When Ge$_{2}$Lu$_{2}$O$_{7}$ (space group #12) is calculated with BLYP, the calculated widest band gap in the vicinity of the Fermi level is 3.959 eV and the calculated energy gap between occupied and unoccupied states is 3.959 eV.